InBi (indium bismuthide) (R3̄m, No. 166) by DFT-LDA -> average DOS within approximately ±0.2 eV of the Fermi level 0.546 states/eV per atom, energy difference ΔE with respect to the P4/nmm phase 88.59 meV atom⁻¹
ScAgO₃ (Pm3̄m, No. 221) by DFT (PBEsol) (remark: doubtful) -> average DOS within approximately ±0.2 eV of the Fermi level 0.264 states/eV per atom
GeC (germanium carbide) (Pmma, No. 51) by GFN1-xTB (tight binding) -> average DOS within approximately ±0.2 eV of the Fermi level 0.117 states/eV per atom
VWN₂ (Imm2, No. 44), under uniaxial strain of +0.8% in the [001] direction by DFT (PBEsol) -> average DOS within approximately ±0.2 eV of the Fermi level 0.524 states/eV per atom, mean carrier speed at the Fermi energy 3.862 10⁵ m/s
MoReTe₄, free-standing 2D crystal by DFT (PBEsol) -> average DOS within approximately ±0.2 eV of the Fermi level 0.365 states/eV per atom
Ru₂Ir₂Co (R3m, No. 160), under uniaxial strain of +3% in the [0001] direction by BLYP -> average DOS within approximately ±0.2 eV of the Fermi level 1.146 states/eV per atom, electron spin polarization in an energy window around E_F -10.21 %, largest on-site spin moment 1.409 μB
HfTiCo₃GeSi₃ (Pm, No. 6), +4.5% [010]/[001] shear strain by DFT (PBE) -> average DOS within approximately ±0.2 eV of the Fermi level 0.685 states/eV per atom, strain energy E_s 5.651 meV atom⁻¹, shear stress 2.976 GPa
Pd₃Fe (Fm3̄m, No. 225) by DFT (PBE) -> average DOS within approximately ±0.2 eV of the Fermi level 0.696 states/eV per atom, mean carrier speed at the Fermi energy 2.983 10⁵ m/s, electron spin polarization in an energy window around E_F -46.66 %, largest on-site spin moment 3.306 μB, energy difference ΔE with respect to the Pm3̄m phase 86.45 meV atom⁻¹; vs observed: Pd3Fe (ordered, Pm-3m): ordered moment 3.1 μB (for Fe)
MnNiAs (P6̄2m, No. 189), pressure: 6 GPa by DFT (PBEsol) -> average DOS within approximately ±0.2 eV of the Fermi level 0.752 states/eV per atom, electron spin polarization in an energy window around E_F -50.44 %, largest on-site spin moment 2.504 μB
NbTi₃C₄ (Pmmm, No. 47), biaxial ε_∥ = -1.2%, (001) plane by DFT-LDA (remark: doubtful: the k-mesh, or the interpolation on it, may be too coarse) -> average DOS within approximately ±0.2 eV of the Fermi level 0.245 states/eV per atom
Ge₂C₃ (R3m, No. 160) by GFN1-xTB (tight binding) -> average DOS within approximately ±0.2 eV of the Fermi level 0.182 states/eV per atom
MgIr₂Al (Fm3̄m, No. 225), cell parameters taken from MgIr₂Si by DFT (PBEsol) -> average DOS within approximately ±0.2 eV of the Fermi level 0.302 states/eV per atom, mean carrier speed at the Fermi energy 8.893 10⁵ m/s
fcc platinum by rSCAN -> average DOS within approximately ±0.2 eV of the Fermi level 1.785 states/eV per atom, mean carrier speed at the Fermi energy 4.205 10⁵ m/s
La₂AgCuSi₂ (P6̄m2, No. 187) by rSCAN -> average DOS within approximately ±0.2 eV of the Fermi level 0.545 states/eV per atom
D022 titanium trialuminide by DFT-LDA -> average DOS within approximately ±0.2 eV of the Fermi level 0.413 states/eV per atom, mean carrier speed at the Fermi energy 4.769 10⁵ m/s, energy difference ΔE with respect to the C2/m phase -266.3 meV atom⁻¹
TaSnS₂Se₂ (P3m1, No. 156) by rev-vdW-DF2 -> average DOS within approximately ±0.2 eV of the Fermi level 0.470 states/eV per atom
TiSi (titanium monosilicide) (Cmmm, No. 65), -3.6% strain along the [001] axis, no transverse cell relaxation by WC -> average DOS within approximately ±0.2 eV of the Fermi level 0.564 states/eV per atom, mean carrier speed at the Fermi energy 4.638 10⁵ m/s
LuRuB (P6̄2m, No. 189) by DFT (PBE) -> average DOS within approximately ±0.2 eV of the Fermi level 0.736 states/eV per atom
mitrofanovite Pt₃Te₄, (0001) biaxial strain, ε_∥ = +1.6%, ε_⊥ = 0 by DFT-LDA -> average DOS within approximately ±0.2 eV of the Fermi level 0.343 states/eV per atom, strain energy E_s 8.169 meV atom⁻¹, direction-averaged in-plane stress σ_ip (positive for tension) 3.492 GPa
Zr₄CBi₄ (I4/mmm, No. 139) by DFT (PBE) -> average DOS within approximately ±0.2 eV of the Fermi level 0.980 states/eV per atom
GeHg2SnO5 (P3m1) by DFT-LDA -> average DOS within approximately ±0.2 eV of the Fermi level 0.162 states/eV per atom
CdGa2Bi2 (Cmmm) by r2SCAN meta-GGA -> average DOS within approximately ±0.2 eV of the Fermi level 0.473 states/eV per atom
CoPd3Si4 (Pm), at 8 GPa by DFT (PBE) -> average DOS within approximately ±0.2 eV of the Fermi level 0.276 states/eV per atom
WMo2 (P-3m1), +0.5% biaxial strain in the (0001) plane by LDA+SOC -> average DOS within approximately ±0.2 eV of the Fermi level 0.582 states/eV per atom, mean carrier speed at the Fermi energy 7.181 10⁵ m/s